Simulation summary

[HISS + transition-state theory with a kT/h prefactor] regular Si-N bond near the interface of Si3N4 on the polar faces of GaN, 1.1 Å into the amorphous Si3N4 from interface 2, the N face, (000-1), of GaN against Si3N4, total charge 0, reaction: Si-N + H2 → Si-H + H-N (remark: one path at one site in one model; the bonds that change differ from those named; not checked against measurements): log₁₀ of the forward reaction rate (s⁻¹) including zero-point energy at 125 °C = -17.5, log₁₀ of the forward reaction rate (s⁻¹) including zero-point energy at 400 °C = -4.9, log10(k_rev/s⁻¹) with zero-point energy correction at 125 °C = -17.4, log10(k_rev/s⁻¹) with zero-point energy correction at 400 °C = -4.8
[r2SCAN+rVV10 + transition-state theory with a kT/h prefactor] Si_3≡Si• near SiO2 on Si0.75Ge0.25(001) strained to the Si lattice, 0.8 Å into the Si0.75Ge0.25 from interface 2, total charge 0, reaction: Si-H + HF → Si-F + H2 (remark: one path at one site in one model; not checked against measurements): log₁₀ of the forward reaction rate (s⁻¹) including zero-point energy at 125 °C = -3.5, log₁₀ of the forward reaction rate (s⁻¹) including zero-point energy at 400 °C = 3.4, log10(k_rev/s⁻¹) with zero-point energy correction at 125 °C = -9.1, log10(k_rev/s⁻¹) with zero-point energy correction at 400 °C = 0.1
[r2SCAN+rVV10 + transition-state theory with a kT/h prefactor] near-interface dangling-bond defect on a Si atom bonded to three O atoms, in SiO2 on (001) silicon (model 3), 3.6 Å into the amorphous SiO2 from interface 2, total charge 0, reaction: Si-H + HF → Si-F + H2 (remark: one path at one site in one model; more than one step, with one saddle converged; not checked against measurements): log₁₀ of the forward reaction rate (s⁻¹) including zero-point energy at 125 °C = -5.7, log₁₀ of the forward reaction rate (s⁻¹) including zero-point energy at 400 °C = 2.1, log10(k_rev/s⁻¹) with zero-point energy correction at 125 °C = -20.1, log10(k_rev/s⁻¹) with zero-point energy correction at 400 °C = -6.4
[HISS + transition-state theory with a kT/h prefactor] Si dangling bond (two Si and one O back bonds) near the interface of HfO2 on Si(001) with a SiO2 interlayer, 0.5 Å into the Si from interface 4, the lower (001) face of Si against SiO2, total charge 0, reaction: Si-H → bare Si + H in a nearby bond (remark: one path at one site in one model; the bonds that change differ from those named; the same calculation in HSE06 missed its lab check): log₁₀ of the forward reaction rate (s⁻¹) including zero-point energy at 125 °C = -26.0, log₁₀ of the forward reaction rate (s⁻¹) including zero-point energy at 400 °C = -9.9, log10(k_rev/s⁻¹) with zero-point energy correction at 125 °C = 0.2, log10(k_rev/s⁻¹) with zero-point energy correction at 400 °C = 5.6
[r2SCAN+rVV10 + transition-state theory with a kT/h prefactor] an O vacancy near the interface of amorphous SiO2 on amorphous InGaZnO4, 2.2 Å into the amorphous InGaZnO4 from interface 2, total charge 0, reaction: the O vacancy + H2 → 2 H on its cations (remark: one path at one site in one model; an end point may not be fully relaxed; not checked against measurements): log₁₀ of the forward reaction rate (s⁻¹) including zero-point energy at 125 °C = 3.1, log₁₀ of the forward reaction rate (s⁻¹) including zero-point energy at 400 °C = 7.4
[RPBE + transition-state theory with a kT/h prefactor] Si3≡C• dangling bond near the SiO2/4H-SiC(11-20) interface, 0.8 Å into the 4H-SiC from interface 2, total charge 0, reaction: C• + H2 → C-H + H (remark: one path at one site in one model; the same calculation in HSE06 missed its lab check): log₁₀ of the forward reaction rate (s⁻¹) including zero-point energy at 125 °C = 2.6, log₁₀ of the forward reaction rate (s⁻¹) including zero-point energy at 400 °C = 7.0, log10(k_rev/s⁻¹) with zero-point energy correction at 125 °C = 7.1, log10(k_rev/s⁻¹) with zero-point energy correction at 400 °C = 9.7
[HSE06 + transition-state theory with a kT/h prefactor] O-vacancy defect near the interface of an amorphous Al2O3 film on amorphous In3GaZn2O8, 2.6 Å into the amorphous In3GaZn2O8 from interface 1, total charge +1, reaction: H in the O vacancy → the vacancy + H on a nearby anion (remark: one path at one site in one model; an end point may not be fully relaxed; more than one step, with one saddle converged; not checked against measurements): log₁₀ of the forward reaction rate (s⁻¹) including zero-point energy at 125 °C = -3.9, log₁₀ of the forward reaction rate (s⁻¹) including zero-point energy at 400 °C = 3.2
[HSE06 + transition-state theory with a kT/h prefactor] regular Si-O bond near the interface of SiO2 on the polar faces of GaN, 1.3 Å into the amorphous SiO2 from interface 1, the Ga face, (0001), of GaN against SiO2, total charge 0, reaction: among the atoms of Si-O + H2, a step that breaks Ga-O and H-H and forms Ga-H and O-H (remark: one path at one site in one model; a more direct path may be much lower; not checked against measurements): log₁₀ of the forward reaction rate (s⁻¹) including zero-point energy at 125 °C = -20.2, log₁₀ of the forward reaction rate (s⁻¹) including zero-point energy at 400 °C = -6.5, log10(k_rev/s⁻¹) with zero-point energy correction at 125 °C = -16.7, log10(k_rev/s⁻¹) with zero-point energy correction at 400 °C = -4.4
[HSE06 + transition-state theory with a kT/h prefactor] near-interface Ge dangling bond (back bonds: 2 Ge, 1 O) in Al2O3 on Ge(001), 0.9 Å into the Ge from interface 1, the upper (001) face of Ge against Al2O3, total charge +1, reaction: Ge-H + H on an anion → bare Ge + H2 (remark: one path at one site in one model; the bonds that change differ from those named; not checked against measurements): log₁₀ of the forward reaction rate (s⁻¹) including zero-point energy at 125 °C = -8.0, log₁₀ of the forward reaction rate (s⁻¹) including zero-point energy at 400 °C = 0.8
[HSE06 + transition-state theory with a kT/h prefactor] O vacancy near the interface of amorphous Al2O3 on bixbyite In2O3(001), 7.3 Å into the bixbyite In2O3 from interface 1, total charge +2, reaction: H in the O vacancy + H on a nearby anion → the vacancy + H2 (remark: one path at one site in one model; may include a change elsewhere in the stack; not checked against measurements): log₁₀ of the forward reaction rate (s⁻¹) including zero-point energy at 125 °C = 4.0, log₁₀ of the forward reaction rate (s⁻¹) including zero-point energy at 400 °C = 7.9
[HSE06 + transition-state theory with a kT/h prefactor] regular O site near the interface between amorphous InGaZnO4 and amorphous Al2O3 on top of it, 1.2 Å into the amorphous Al2O3 from interface 1, total charge +1, reaction: O-H → H on another O, sought towards the channel's middle (remark: one path at one site in one model; not checked against measurements): log₁₀ of the forward reaction rate (s⁻¹) including zero-point energy at 125 °C = 11.0, log₁₀ of the forward reaction rate (s⁻¹) including zero-point energy at 400 °C = 12.0
[r2SCAN+rVV10 + transition-state theory with a kT/h prefactor] near-interface N dangling bond back-bonded to two Si for Si3N4 on polar Al0.25Ga0.75N faces, 1.8 Å into the amorphous Si3N4 from interface 2, the N face, (000-1), of Al0.25Ga0.75N against Si3N4, total charge 0, reaction: among the atoms of N• + H2, a step that breaks N-H and N-H and forms N-Si, N-H and Si-H (remark: one path at one site in one model; a more direct path may be much lower; not checked against measurements): log₁₀ of the forward reaction rate (s⁻¹) including zero-point energy at 125 °C = -12.0, log₁₀ of the forward reaction rate (s⁻¹) including zero-point energy at 400 °C = -1.6
[HSE06 + transition-state theory with a kT/h prefactor] O-vacancy defect near the interface of an amorphous ZrO2 film on amorphous SiO2, 5.4 Å into the amorphous SiO2 from interface 1, total charge 0, reaction: Si-Si + H2 → Si-H + H-Si (remark: one path at one site in one model; may include a change elsewhere in the stack; not checked against measurements): log₁₀ of the forward reaction rate (s⁻¹) including zero-point energy at 125 °C = -17.5, log₁₀ of the forward reaction rate (s⁻¹) including zero-point energy at 400 °C = -4.9, log10(k_rev/s⁻¹) with zero-point energy correction at 125 °C = -15.9, log10(k_rev/s⁻¹) with zero-point energy correction at 400 °C = -3.9
[r2SCAN + transition-state theory with a kT/h prefactor] a Ge dangling bond (backed by three Ge) near the interface of GeO2 on Ge(001), 0.9 Å into the Ge from interface 1, total charge -1, reaction: Ge-H + H in a bond of the channel → bare Ge + H2 (remark: one path at one site in one model; the bonds that change differ from those named; not checked against measurements): log₁₀ of the forward reaction rate (s⁻¹) including zero-point energy at 125 °C = 7.9, log₁₀ of the forward reaction rate (s⁻¹) including zero-point energy at 400 °C = 10.2, log10(k_rev/s⁻¹) with zero-point energy correction at 125 °C = -6.8, log10(k_rev/s⁻¹) with zero-point energy correction at 400 °C = 1.5
[RPBE + transition-state theory with a kT/h prefactor] Si dangling bond (Ge, O, Si back bonds) near the interface in HfO2/SiO2/Si0.75Ge0.25(001) strained to match Si, 0.6 Å into the Si0.75Ge0.25 from interface 1, the upper (001) face of Si0.75Ge0.25 against SiO2, total charge 0, reaction: Si-H + HF → Si-F + H2 (remark: one path at one site in one model; not checked against measurements): log₁₀ of the forward reaction rate (s⁻¹) including zero-point energy at 125 °C = 6.9, log₁₀ of the forward reaction rate (s⁻¹) including zero-point energy at 400 °C = 9.6, log10(k_rev/s⁻¹) with zero-point energy correction at 125 °C = -17.1, log10(k_rev/s⁻¹) with zero-point energy correction at 400 °C = -4.6